Within r²SCAN, Fe2PdPt6 (space group C2/m, #12) is found to have a formation energy per atom of -0.2 eV per atom. Within PET-OMAD-S+D3(BJ) (machine-learned potential), Ag2Zn2AlGaS6 (space group P1) is found to have a formation energy per atom of -0.7 eV per atom. Ti3HfCN3 (space group P4/mmm, #123) was studied in r²SCAN, where its formation energy per atom equals -1.7 eV per atom. Cr2NbTe6 (space group P-31m, #162) was studied in SCAN+rVV10 (remark: not the ground state; doubtful: it includes the strain energy of another functional's geometry), where its formation energy per atom equals -0.3 eV per atom.